Computed values

Ni2GeSi (space group Pmn21), (100) surface, 5.1 Å film / DFT (PBE) (remark: doubtful: it includes the strain energy of another functional's geometry) / surface energy γ 1.57 J/m2
tetragonal Ti$_{2}$PtZn (space group P4mm), (110) surface plane, 9.1 Å film / DFT-LDA (remark: doubtful: it includes the strain energy of another functional's geometry) / surface energy γ 1.83 J/m2
tetragonal Ba$_{3}$In$_{2}$O$_{6}$ (space group I4/mmm), (101) surface plane, 8.2 Å film / rev-vdW-DF2 / electron affinity χ 3.62 eV
triclinic CuV$_{2}$O$_{6}$ (space group P-1), (100) surface plane, 6.9 Å film / DFT (PBEsol) / largest atomic spin magnetic moment 0.542 μB
monoclinic GaAlNP (space group Cm), (010) surface plane, 7.0 Å film / HSE06@PBE / IP 5.34 eV
TaN (space group P-62m), (10-10) surface, 12.0 Å film / DFT (PBEsol) / electron work function 4.44 eV [observed: TaN (phase not stated): work function 4.3 eV (film, approximate, gate metal)]
orthorhombic NbMo$_{3}$S$_{8}$ (space group Imm2), nitrogen dopant on a sulfur site ($\mathrm{N_{S}}$) (site 4 of 4), 3.12% N / GFN1-xTB (tight binding) (remark: doubtful: the average over energy may be far from the value at the Fermi level itself, and can even change the other way) / D(E) averaged from about 0.4 eV below to about 0.4 eV above E$_{F}$ 0.326 states/eV per atom
tetragonal Na$_{12}$O$_{4}$BrClI$_{2}$ (space group I4/mmm) / DFT (PBE) / electron effective mass 0.30 m₀
Ti (space group Fm-3m), (110) surface, 17.2 Å film / DFT (PBE) / D(E) averaged from about 0.2 eV below to about 0.2 eV above E$_{F}$ 1.581 states/eV per atom
orthorhombic Sc$_{2}$AlN$_{3}$ (space group Immm), (001) surface plane, 13.9 Å film / DFT (PBE) / electron affinity χ 2.70 eV
monoclinic ZrTi$_{3}$Si$_{4}$ (space group Pm), silver dopant on a titanium site ($\mathrm{Ag_{Ti}}$) (site 2 of 3), 1 in 12 / DFT (PBE) / a 5.123 Å / length of lattice vector b 3.692 Å / cell parameter along the c axis 6.704 Å / ⟨d⟩ from the doped site to its 7 NNs 2.719 Å / relative variation of the volume per atom 1.011 %
orthorhombic TaW$_{2}$ (space group Fmmm), neutral antisite tungsten on the tantalum sublattice ($\mathrm{W_{Ta}}$), under -1.2% of biaxial strain in the (001) plane ({110} on the underlying cubic axes), 36-atom cell, Ta-rich / DFT (PBE) / E$_{form}$ -0.05 eV
rock-salt CdS (space group Fm-3m), (001) surface, 16.2 Å film / DFT-LDA / average nearest-neighbor distance 2.635 Å / vertical distance between the film's topmost and bottommost nuclei 13.45 Å / shortest interatomic distance d$_{min}$ 2.585 Å
Al2AsBi (space group R3m), (11-20) surface, 6.4 Å film / DFT (PBEsol) / electron work function 4.62 eV
orthorhombic BaSrTiSnO$_{6}$ (space group Pmm2), neutral oxygen-site vacancy ($\mathrm{V_{O}}$) (next to 1 Ti), 30-atom cell / hybrid DFT (HSE06) / calculated maximum bandgap in the neighbourhood of the Fermi energy 2.883 eV / calculated energy gap between occupied and unoccupied states 1.022 eV / total spin moment per cell 2 μB / largest atomic spin magnetic moment 0.552 μB
Heusler Ni$_{2}$MnSn / DFT (PBE) / D(E) averaged from about 0.2 eV below to about 0.2 eV above E$_{F}$ 0.641 states/eV per atom / average electron speed at the Fermi level 4.557 10⁵ m/s / spin polarisation of the electronic states near the Fermi level -25.79 % / largest atomic spin magnetic moment 3.564 μB
orthorhombic CsKTe$_{3}$ (space group Cmc2$_{1}$), (110) surface plane, 6.9 Å film / DFT (PBE) / surface energy γ 0.13 J/m2
body-centered tetragonal Li$_{3}$BN$_{2}$, silicon dopant on a nitrogen site ($\mathrm{Si_{N}}$), 1 in 8 / DFT (r2SCAN) (remark: doubtful: the moment doesn't fit the electron count, so bands are partly filled on this k-mesh) / total spin moment per cell 0.500 μB / largest atomic spin magnetic moment 0.109 μB
CsCl-type LiHg, (110) surface plane, 9.2 Å film / DFT (PBEsol) / D(E) averaged from about 0.2 eV below to about 0.2 eV above E$_{F}$ 0.374 states/eV per atom
TiTa (space group Cmmm), (010) surface, 13.9 Å film / DFT (PBEsol) / D(E) averaged from about 0.2 eV below to about 0.2 eV above E$_{F}$ 1.773 states/eV per atom
tetragonal LuNi$_{2}$B$_{2}$C (space group I4/mmm), (100) surface plane, 6.9 Å film / DFT (PBEsol) / electron work function 4.39 eV
zinc-blende GaSb (space group F-43m) / DFT (PBE) / mean atomic volume 30.0 A^3/atom
HfTi3N2 (space group Amm2), Sn substituting for Ti (site 2 of 2), 16.7% Sn / LAK / D(E) averaged from about 0.4 eV below to about 0.4 eV above E$_{F}$ 0.464 states/eV per atom
HfTiSe4 (space group Pc), (010) surface, 19.4 Å film / DFT (r2SCAN) / IP 5.96 eV
rhombohedral Li$_{4}$Cl$_{3}$I (space group R-3m) / PBE+D3(BJ) / mean atomic volume 18.4 A^3/atom
LuOBiS2 (space group P4/nmm), sheet, 2 layers / PBE+D3(BJ) / cleavage energy E$_{cl}$ 0.68 J/m2
orthorhombic tridymite (SiO2) (space group C2221) / hybrid DFT (HSE06) / calculated maximum bandgap in the neighbourhood of the Fermi energy 7.380 eV / calculated energy gap between occupied and unoccupied states 7.380 eV [observed: SiO2 (phase not stated): band gap 9.0 eV (300 K)]
rhombohedral ZrSiC$_{2}$ (space group R3m), neutral oxygen interstitial ($\mathrm{O_{i}}$), 28-atom cell / DFT (PBEsol) / calculated maximum bandgap in the neighbourhood of the Fermi energy 0.921 eV / calculated energy gap between occupied and unoccupied states 0.921 eV
trigonal In$_{2}$NP (space group P3m1) / DFT (PBE) / mean atomic volume 21.5 A^3/atom
Hf2ZrS2Se4 (space group Cm), sheet, 2 layers / hybrid DFT (HSE06) / calculated direct gap E$_{g}$,dir 2.126 eV
orthorhombic Au$_{4}$PbSiP$_{4}$ (space group Amm2) / DFT (PBE) / crystallographic density D$_{x}$ 9.067 g/cm³ / a 10.99 Å / length of lattice vector b 3.268 Å
monoclinic BiSb$_{3}$Se$_{3}$Te$_{3}$ (space group Cm), 2D form, 1 layer / PBE+D3(BJ) (remark: doubtful) / reciprocal of the direction-averaged inverse hole effective mass 0.489 m₀